{"compound": "Ru(dmbd) adsorbed on Ru/Si-terminated CsCl-type RuSi(110)", "system": "dmbd: 2,3-dimethylbutadiene", "method": "optB88-vdW//rev-vdW-DF2", "remark": "the same calculation in rev-vdW-DF2 missed its lab check", "formation energy (reference species: Ru(s), CH4(g), H2(g)) [eV]": 4.92}
{"compound": "adsorbed CF3CO on Ir(211)", "method": "r²SCAN+rVV10//rev-vdW-DF2", "remark": "the same calculation in rev-vdW-DF2 missed its lab check", "formation energy relative to H2O(g), CH4(g), HF(g) and H2(g) [eV]": 3.22}